Computed values

CaAu2O4 (I41/a) was studied in r2SCAN meta-GGA, where its peak center of the strongest Raman line equals 499 cm^-1, its Raman peak area percent (strongest line) equals 70, its scattering efficiency of the strongest Raman-active phonon equals 1800 ×10⁻⁹ per cm per sr, its total Raman scattering efficiency equals 2600 ×10⁻⁹ per cm per sr and its mean ε∞ equals 6.12. Within r2SCAN meta-GGA, BaZr(BO3)2 (R-3c) is found to have a peak center of the strongest Raman line of 368 cm^-1, a Raman peak area percent (strongest line) of 24, a scattering efficiency of the strongest Raman-active phonon of 61 ×10⁻⁹ per cm per sr, a total Raman scattering efficiency of 260 ×10⁻⁹ per cm per sr and a mean ε∞ of 3.28. ZnPtF6 (R-3) was studied in r2SCAN meta-GGA, where its peak center of the strongest Raman line equals 618 cm^-1, its Raman peak area percent (strongest line) equals 50, its scattering efficiency of the strongest Raman-active phonon equals 630 ×10⁻⁹ per cm per sr, its total Raman scattering efficiency equals 1200 ×10⁻⁹ per cm per sr and its mean ε∞ equals 3.02. ordered MgSnAs0.5P1.5 (C2) was studied in r2SCAN+rVV10 and r2SCAN, where its peak center of the strongest Raman line equals 209 cm^-1, its Raman peak area percent (strongest line) equals 14, its scattering efficiency of the strongest Raman-active phonon equals 890 ×10⁻⁹ per cm per sr, its total Raman scattering efficiency equals 6400 ×10⁻⁹ per cm per sr and its mean ε∞ equals 8.45. SrTaO2N (Cc) was studied in r2SCAN meta-GGA, where its peak center of the strongest Raman line equals 195 cm^-1, its Raman peak area percent (strongest line) equals 23, its scattering efficiency of the strongest Raman-active phonon equals 4500 ×10⁻⁹ per cm per sr, its total Raman scattering efficiency equals 19000 ×10⁻⁹ per cm per sr and its mean ε∞ equals 6.08. Within r2SCAN meta-GGA, ordered Mg0.5Hg0.5SiAs2 (I-4) is found to have a peak center of the strongest Raman line of 54 cm^-1, a Raman peak area percent (strongest line) of 42, a scattering efficiency of the strongest Raman-active phonon of 3200 ×10⁻⁹ per cm per sr, a total Raman scattering efficiency of 7600 ×10⁻⁹ per cm per sr and a mean ε∞ of 11.53. Within r2SCAN meta-GGA, LaYZn2As2O2 (P4mm) is found to have a peak center of the strongest Raman line of 95 cm^-1, a Raman peak area percent (strongest line) of 40, a scattering efficiency of the strongest Raman-active phonon of 1000 ×10⁻⁹ per cm per sr, a total Raman scattering efficiency of 2500 ×10⁻⁹ per cm per sr and a mean ε∞ of 8.92. Ca3Ga4O9 (Cmm2) was studied in r2SCAN meta-GGA, where its peak center of the strongest Raman line equals 701 cm^-1, its Raman peak area percent (strongest line) equals 6, its scattering efficiency of the strongest Raman-active phonon equals 13 ×10⁻⁹ per cm per sr, its total Raman scattering efficiency equals 220 ×10⁻⁹ per cm per sr and its mean ε∞ equals 3.28.